compound  symmetry  case  functional  remark  result
NbP  I41md  free-standing 0.66 nm diameter [110] nanowire, 10 atoms per repeat, as Nb5P5, 300 K, current along the wire  RPBE on rescaled r2SCAN geometries  not checked against measurements; partly reconstructed from the ideal cut  G_ball (ΔE_F = -0.2 eV) 3.98 G₀; G_ball (ΔE_F = -0.1 eV) 3.95 G₀; G_ball (ΔE_F = +0.1 eV) 3.20 G₀; G_ball (ΔE_F = +0.2 eV) 1.66 G₀
bare monoclinic ZrO2(-111)  -  reaction Hf(NEtMe)4 → Hf(NEtMe)3* + NEtMe* (dissociative adsorption), 1.33 nm² cell  r2SCAN+rVV10  this method missed its lab check on barriers; a lower path may exist; a more strongly bound state lies off this path; crowded by its periodic images  activation barrier relative to the adsorbed state 0.83 eV; ΔE‡_overall, largest rise from any state to a subsequent one 0.83 eV
the reaction H2* → 2 H* on Mo(110) precovered with 7.1 F per nm²  -  1.12 nm² cell  rev-vdW-DF2  this method missed its lab check on clean surfaces' barriers; the layer rearranges into a higher form than its reference, and a lower one may exist; the saddle has no imaginary mode on a rigid slab; the saddle is mainly another motion than the bond's breaking  forward activation barrier from the adsorbed reactant 0.08 eV
the gas-phase ion-pair formation e⁻ + [AlH3]2 → AlH3⁺ + AlH3⁻ + e⁻  -  -  ωB97M-V//ωB97X-D3(BJ)  not checked against measurements  thermochemical reaction threshold ΔE(0 K) 11.51 eV